CaLi4AsP [P2/m] / GGA-PBEsol / average nearest-neighbor distance around P (CN = 10): 2.743 Å / average nearest-neighbor distance around As (CN = 10): 2.772 Å
Ca2Li8As3P [Pm] / GGA-PBEsol / average nearest-neighbor distance around P (CN = 10): 2.754 Å / average nearest-neighbor distance around As (CN = 10): 2.785 Å